Simulation summary

crystal & case & functional & remark & bond distance of the new Sn-O bond in the product state [Å] \\
\hline
hydroxylated rutile SnO2(110), with 4.7 terminal OH and 4.7 bridging OH per nm² & reaction O-Sn(iPr)(NMe2)2* + H2O → O-Sn(iPr)(NMe2)(OH)* + HNMe2 (co-reactant's ligand exchange; following O-H* + Sn(iPr)(NMe2)3 → O-Sn(iPr)(NMe2)2* + HNMe2; the grafted Sn is bonded to one O of the surface), 1.29 nm² cell & r2SCAN+rVV10 & other bonds change too; sensitive to the slab's thickness & 1.96 \\